{"compound": "Mg2AgAlTe4", "space_group": "No. 121", "method": "HSE06 hybrid DFT", "calculated minimum direct band gap [eV]": 2.630}
{"compound": "C6H8N2O4S", "space_group": "No. 11", "method": "HSE06+D3", "calculated minimum direct band gap [eV]": 4.780}